Simulation summary

Formula, Space group, Theory, Calculated band gap [eV]
tetragonal Ba2CuTeO6, "I4/mmm, No. 139", DFT-HSE06, 3.0
cubic NiZr2S4, "Fd-3m, No. 227", DFT-r2SCAN, 0.0
orthorhombic CoMn2S4, "Imma, No. 74", DFT-HSE06, 0.2
monoclinic BiIn3S4, "Cc, No. 9", DFT-HSE06, 1.2
monoclinic MnSn3(PO4)4, "Pm, No. 6", DFT-HSE06, 2.2
orthorhombic FeOF, "Pmn2_1, No. 31", DFT-HSE06, 3.9
rhombohedral NaCeTeSe, "R3m, No. 160", DFT-HSE06, 2.3
monoclinic Li3CrNp2Se6, "C2/m, No. 12", DFT-HSE06, 0.8
tetragonal La5Cu2Sn, "I4/mcm, No. 140", DFT-r2SCAN, 0.0
SrCaZnGe, F-43m, DFT-HSE06, 0.1
triclinic Cm3Os2O10, "P-1, No. 2", DFT-HSE06, 0.9
Sc3Ir, Pnma, DFT-r2SCAN, 0.0
monoclinic Sr2SnO(PO4)2, "C2/c, No. 15", DFT-HSE06, 5.6
monoclinic Rb2CaPbCl6, "P2_1/c, No. 14", DFT-HSE06, 5.4
AgTeO4, Cccm, DFT-r2SCAN, 0.4
hexagonal KAlGeO4, "P6_3, No. 173", DFT-HSE06, 5.7
hexagonal Rb6CrP4, "P6_3mc, No. 186", r2SCAN+rVV10, 0.3
fcc RhH, -, DFT-HSE06, 0.0
triclinic C8H12N6O3, "P-1, No. 2", DFT-HSE06, 4.3
monoclinic NaUI4, "C2/m, No. 12", DFT-HSE06, 1.8
CaSnCl4, C2/m, DFT-HSE06, 3.8
monoclinic RbTa(AsO4)2, "C2/m, No. 12", DFT-r2SCAN, 3.6
orthorhombic Tl2B2S5, "Cmcm, No. 63", r2SCAN+rVV10, 2.4
monoclinic ordered Zr0.5Ti0.5IrSb, "Pm, No. 6", DFT-HSE06, 1.8
monoclinic KLiCdO2, "C2/m, No. 12", DFT-HSE06, 2.6
RbMgAlSb2, C2/m, r2SCAN+rVV10, 1.1
HgGeS, P3m1, DFT-HSE06, 1.0
Fr2KTlCl6, Fm-3m, r2SCAN+rVV10, 2.9
Pt6Ge2Si, P-62m, DFT-HSE06, 0.0
monoclinic Sr6Sb2AsS, "P2_1/c, No. 14", r2SCAN+rVV10, 0.0
orthorhombic LiTl3F4, "Pmn2_1, No. 31", DFT-HSE06, 3.6
matlockite-type YOCl, -, DFT-HSE06, 6.5